Calculated properties

Within HSE, the H(i)-B(C) complex in 4H-silicon carbide [P63mc, No. 186] (at a cubic (k) C lattice site, total spin moment 1 μB in the -1 charge state and 0 μB in the -2 charge state) (remark: one charge is never the lowest (negative U); the pair isn't bound at some charges; one vibration describes it poorly; from an extrapolated curve; such barriers missed their lab check, and real ones can be far lower) is found to have a Marcus barrier for electron capture in charge state -1 of 0.05 eV.
Within HISS, the N(i)-Bi(Si) complex in silicon-I (overall spin moment 1 μB when the defect charge is +1, 0 μB when it is 0) (remark: such barriers missed their lab check, and real ones can be far lower) is found to have a Marcus barrier for electron capture in charge state +1 of 0.10 eV and an activation barrier for capture of a hole at charge 0, Marcus model of 0.00 eV.